Calculated properties

SevenNet-l3i5 (machine-learned potential) gives a neutral iridium vacancy (V_Ir) (13-fold site) in Ti5MnIr6 in Immm (24-atom supercell, elemental reference states) an energy of formation of 2.45 eV.
HSE predicts that a neutral tellurium vacancy (V_Te) (site 2 of 7) in ordered ZnSe0.125Te0.875 in P3m1 (48-atom supercell, elemental reference states) (remark: doubtful: it includes the strain energy of another functional's geometry) has an energy of formation of 3.32 eV.
HSE predicts that a neutral La-on-Pt antisite (4-fold site) in La2RuPt3As4 in P-4m2 (30-atom cell, from the pure elements) (remark: doubtful: it includes the strain energy of another functional's geometry) has an energy of formation of 1.78 eV.
TM predicts that a neutral O interstitial in Ba2Au3 in R-3m (35-atom cell, Au-rich) (remark: doubtful: it includes the strain energy of another functional's geometry) has an energy of formation of -3.34 eV.
r²SCAN gives a neutral Sc-on-Cu antisite in ScPdCu in Cmcm (36-atom cell, from the pure elements) an energy of formation of -0.32 eV.
r2SCAN+rVV10 predicts that a neutral Br vacancy (site 2 of 2) in WTlOBr4 in C2/m (28-atom cell, from the pure elements) has an energy of formation of 2.60 eV.
r²SCAN predicts that a neutral Cs vacancy in Cs2ScCoBr6 in P-3m1 (30-atom cell, from the pure elements) has an energy of formation of 3.10 eV.
r2SCAN+rVV10 gives a neutral sulfur vacancy (V_S) (site 4 of 6) in W3MoS6Te2 in P3m1 (36-atom supercell, elemental reference states) an energy of formation of 3.84 eV.
GGA-PBEsol gives a neutral La-on-Pt antisite (next to 1 Ir and 6 La) in La6IrCoPt2 in R3 (30-atom cell, from the pure elements) an energy of formation of 3.25 eV.
SevenNet-l3i5 (machine-learned potential) predicts that a neutral palladium vacancy (V_Pd) (site 2 of 2) in CrPtPd6 in P4/mmm (32-atom supercell, elemental reference states) has an energy of formation of 1.17 eV.
optB86b-vdW gives a neutral W vacancy in Ta2WMo in Fm-3m (32-atom cell, from the pure elements) (remark: doubtful: it includes the strain energy of another functional's geometry) an energy of formation of 3.36 eV.
PBEsol+D3(BJ) predicts that a neutral N interstitial in SrCaSi in P31m (27-atom cell, from the pure elements) (remark: doubtful: it includes the strain energy of another functional's geometry) has an energy of formation of -1.98 eV.
MACE-MPA-0 (machine-learned potential) predicts that neutral antisite tantalum on the titanium sublattice (Ta_Ti) in ZrTiTa2N4 in Pmm2 (32-atom supercell, elemental reference states) has an energy of formation of 1.15 eV.
HSE gives a neutral silver vacancy (V_Ag) (site 1 of 3) in Pt3Ag5 in P4/mmm (supercell size: 32 atoms, chemical potential limit: Pt-rich) (remark: doubtful: it includes the strain energy of another functional's geometry) an energy of formation of 0.66 eV.
PET-OMat-S (machine-learned potential) predicts that a neutral calcium vacancy (V_Ca) in Ca2PdIn in P4/mmm (32-atom supercell, elemental reference states) (remark: doubtful: it relaxed to a cell whose proportions differ from the given one's by over 8%) has an energy of formation of 0.87 eV.
GGA-PBEsol gives a neutral titanium vacancy (V_Ti) (6-fold site) in Ti3ZnC2 in P6_3/mmc (48-atom supercell, elemental reference states) an energy of formation of 7.92 eV.
PET-OMat-S (machine-learned potential) gives a neutral bromine vacancy (V_Br) in rock-salt silver monobromide (supercell size: 32 atoms, chemical potential limit: Br-rich) an energy of formation of 1.44 eV.
r²SCAN predicts that a neutral aluminum vacancy (V_Al) (site 1 of 3) in ordered Sc0.5Al0.5N in Pmm2 (48-atom supercell, elemental reference states) has an energy of formation of 7.57 eV.
GGA-PBEsol predicts that a neutral cadmium vacancy (V_Cd) (site 5 of 5) in MgCd5S6 in P3m1 (48-atom supercell, elemental reference states) has an energy of formation of 4.20 eV.
GGA-PBEsol predicts that a neutral Sb-on-In antisite (3-fold site) in InAlNSb in P3m1 (32-atom cell, from the pure elements) has an energy of formation of 1.32 eV.
LDA gives neutral antisite iridium on the tantalum sublattice (Ir_Ta) in TaIrO4 in C2/m (48-atom supercell, elemental reference states) (remark: doubtful: it includes the strain energy of another functional's geometry) an energy of formation of 8.62 eV.
r²SCAN predicts that a neutral rhodium self-interstitial (Rh_i) in Ba4RhO in P2/m (24-atom supercell, elemental reference states) has an energy of formation of 0.10 eV.
GGA-PBEsol gives a neutral indium vacancy (V_In) (site 3 of 5) in In5AlP3As3 in P1 (24-atom supercell, elemental reference states) an energy of formation of 3.58 eV.
HSE predicts that neutral antisite arsenic on the phosphorus sublattice (As_P) (site 3 of 4) in InGa5P4As2 in Cm (36-atom supercell, elemental reference states) (remark: doubtful: it includes the strain energy of another functional's geometry) has an energy of formation of 0.10 eV.
r²SCAN gives neutral antisite niobium on the aluminum sublattice (Nb_Al) in TiNbCo5Al in P4/mmm (32-atom supercell, elemental reference states) an energy of formation of 2.21 eV.
LDA predicts that a neutral H interstitial in MnF2 in Pbcn (24-atom cell, F-rich) (remark: doubtful: it includes the strain energy of another functional's geometry) has an energy of formation of 1.52 eV.
GAM gives neutral antisite arsenic on the indium sublattice (As_In) (site 4 of 6) in In6P3AsSb2 in Pm (24-atom supercell, elemental reference states) (remark: doubtful: it includes the strain energy of another functional's geometry) an energy of formation of 1.21 eV.
PET-OMAD-S (machine-learned potential) gives a neutral nitrogen interstitial (N_i) in Zr5Sb3P in P6_3/mcm (36-atom supercell, elemental reference states) an energy of formation of 0.23 eV.
SevenNet-l3i5+D3(BJ) (machine-learned potential) predicts that neutral antisite zirconium on the barium sublattice (Zr_Ba) in Ba2ZrTiO6 in Fm-3m (30-atom supercell, elemental reference states) has an energy of formation of 2.98 eV.
GGA-PBEsol predicts that neutral antisite arsenic on the aluminum sublattice (As_Al) (site 2 of 3) in Ga2Al3P4As in Imm2 (30-atom supercell, elemental reference states) has an energy of formation of 2.44 eV.
TPSS gives a neutral iron vacancy (V_Fe) in filled skutterudite ThFe4P12 (34-atom supercell, elemental reference states) (remark: doubtful: it includes the strain energy of another functional's geometry) an energy of formation of 4.72 eV.
r²SCAN predicts that a neutral oxygen interstitial (O_i) in ordered Cd0.75Zn0.25S in Amm2 (32-atom supercell, elemental reference states) has an energy of formation of -0.20 eV.